Calculated properties

Compound & Symmetry & System & Theory & Result \\
\hline
Sr6S5Se & C2/m & - & r²SCAN+D3(BJ)-ATM & computed bandgap 2.83 eV \\
ZrPd3Au2 & Cmmm & (001)-plane biaxial strain: -1% & DFT (LDA) & density of states within about 0.2 eV of the Fermi energy 0.366 states/eV per atom \\
ordered BaSe0.8Te0.2 & Immm & - & hybrid DFT (HSE06) & formation energy -2.23 eV per atom \\
Ca6Bi3IBr2 & C2/m & - & DFT (PBEsol) & atomic volume 32.6 A^3/atom \\
CdBe2S2Se & Imm2 & -1.6% uniaxial strain along [100] & DFT (PBEsol) & lowest zone-centre optic mode frequency (negative when imaginary) 80.89 cm^-1; orientationally averaged electronic relative permittivity εr,∞ 6.287; polarization-averaged long-wavelength refractive index 2.507 \\
PbSiS2Se2 & C2 & - & DFT (PBEsol) & Debye temperature ΘD from the average sound velocity 149.6 K \\
LaTeCl & Pmmn & - & SevenNet-0+D3(BJ) (machine-learned potential) & highest phonon frequency at q = 0 for the cell used in the calculation 189.5 cm^-1 \\
ordered Cd0.25Zn0.75O & R3m & - & vdW-DF3-opt2 & atomic volume 13.0 A^3/atom \\